{"formula": "the gas-phase reaction Hf(nPr)4 → Hf(nPr)3 + nPr", "xc": "PBE0-D3(BJ)", "reactant Hf-C distance to the leaving group [angstrom]": 2.210, "total Mayer-Wiberg bond order to the leaving ligand": 0.86, "relaxed stretching force constant of the bond being broken [N/m]": 183, "atoms-in-molecules (AIM) charge on the leaving ligand in the reactant [e]": -0.56, "bond snapping energy (electronic, unrelaxed fragments) [kJ/mol]": 365}
{"formula": "gas-phase reaction HfCl4(C2H4) → HfCl4 + C2H4", "xc": "PBE0-D3(BJ)", "reactant Hf-C distance to the leaving group [angstrom]": 3.095, "total Mayer-Wiberg bond order to the leaving ligand": 0.17, "atoms-in-molecules (AIM) charge on the leaving ligand in the reactant [e]": 0.04, "bond snapping energy (electronic, unrelaxed fragments) [kJ/mol]": 46}